First-principles data

With DFT-r2SCAN, we obtain for CoCu3Al6 (space group P-3m1, #164) a shear modulus of 89 GPa and a Young's modulus of 217 GPa.

With r2SCAN+rVV10, we obtain for Ag3Au2Sb (space group P-62m) a shear modulus of 26 GPa and a Young's modulus of 71 GPa.